Computed values

LDA gives O substituting for F (7-fold site) in SrAg6F8 (R-3) (1 in 24) a net spin moment of the cell of 1 μB and a largest spin moment on one atom of 0.255 μB.
HSE06 predicts that monoclinic Ta₂TiNi₃Al₁₈ (C2) has a formation energy of -0.3 eV per atom.